Calculated properties

Q: What does r2SCAN with a full core hole give for an O atom (neighbours Zn at 1.88 Å (which has 3 O), Ga at 1.89 Å (4 O), Zn at 2.07 Å (4 O), Zn at 2.09 Å (4 O); 2.21 Å from the defect) at an O vacancy (charge +2; the missing O was bonded to 2 Ga and 3 Zn; nearest metals Zn at 2.1 Å, Ga at 2.2 Å, Zn at 2.4 Å, Zn at 2.4 Å and Ga at 2.8 Å) in a-InGaZnO4 at a low density of 5.53 g/cm³ (broadening of 1 eV, energy axis shifted so the ZnO peak matches experiment) (remark: such values missed their lab check; a learned potential made the glass; includes a lasting rearrangement of the glass)?
A: The E_onset (O K-edge, σ = 0.25 Mb) is 532.80 eV, the centre of gravity of the oxygen K-edge X-ray absorption spectrum over 528–548 eV is 538.62 eV, the O K-edge XAS peak position (1st of 2 peaks) is 535.0 eV and the absorption peak position E_peak at the O K edge (peak 2 of 2) is 541.9 eV.

Task: estimate the HSE06 on r2SCAN+rVV10 geometries result for polar orthorhombic (Pca21) ZrO2 with La on 12.5% of the cation sites and compensating vacancies on 3.12% of the O sites, with the dopants filling adjacent cation planes in turn, normal to the polar phase's a axis (stress-free, Zr28La4O62 cell, uniform polarization reversal with oxygen crossing the cation planes, through Pbcm) (remark: a more distorted form of the stress-free polar phase is lower; includes an atom's hop to another site).
Answer: theoretical Eg (at the transition state) 4.59 eV

Task: estimate the r2SCAN on r2SCAN+rVV10 geometries result for an S atom (bonded to 2 C, and to Ru of the surface) of intact adsorbed thiophene on bare Ru(0001) (coverage 0.99 per nm²) (remark: at best metastable, as a reacted form is lower).
Answer: ground-state QTAIM charge of S 0.10 e, net Bader charge of the core-ionized sulfur atom, core-hole charge included -0.08 e and core-hole-induced increase in the adsorbate's Bader electron count (overestimates CT) 0.84

Q: What does r²SCAN give for a Zn atom (bonded to 4 O; 3.68 Å from the defect) at interstitial H (charge -1; as a hydroxyl; nearest metals Zn at 2.5 Å, Zn at 2.6 Å, In at 2.6 Å, In at 2.8 Å and Ga at 2.8 Å) in a-In–Ga–Zn–O with cation ratio In:Ga:Zn = 2:1:1 (remark: not checked against measurements; a learned potential made the glass; metals trap two of the electrons, and in HSE06 such forms are almost never as stable as charge +1; includes a lasting rearrangement of the glass; without the cell's charged background, about 0.2 eV higher per unit of positive charge; with the core hole its sign may differ)?
A: The Zn 1s BE shift (initial state only) vs. mean Zn BE of the defect-free film is 0.08 eV and the ΔEB(Zn 1s, initial state) with respect to the same site in the defect-free cell is 0.10 eV.